First-principles data

formula	symmetry	method	average Bader volume of Rb [Å3]	average Bader volume of Th [Å3]	average Bader volume of U [Å3]	average Bader volume of S [Å3]
rubidium thorium uranium sulfide (Rb2ThUS6)	P21/c	r2SCAN+rVV10	28.1	20.8	17.3	32.5